Q: What does PBEsol ΔSCF on r2SCAN+rVV10 geometries give for a surface Ru atom (bonded to 6 Al and 4 Ru, and to C of the adsorbate; 0.1 Å above the adsorbate-free surface's top heavy atom) beside reacted SiMe3(OMe) (split into C3H9OSi (on Al and Ru) and CH3 (on Al and Ru)) on clean RuAl(110) (at a coverage of 1.00/nm²) (remark: its lab check passed, but had no case like this; its calibration, in a metal, may not carry over; other products may be lower)?
A: The core-level Ru 3d5/2 binding energy (from the Fermi level, calibrated to one measured line) is 278.80 eV.

Task: estimate the RPBE ΔSCF on r2SCAN+rVV10 geometries result for a surface Ru atom (bonded to 9 Ru, and to 2 C of the adsorbate; 0.1 Å above the adsorbate-free surface's top heavy atom) beside the adsorbed product of the step Cu(acac)2 → Cu(acac)* + acac* on clean (0001) surface of ruthenium (at a coverage of 0.99/nm²) (remark: its lab check passed, but had no case like this; the product may have lower forms).
Answer: core-level Ru 3d5/2 binding energy (from the Fermi level, calibrated to one measured line) 279.73 eV and core-level Ru 3d5/2 binding-energy shift (relative to the substrate's own line) -0.27 eV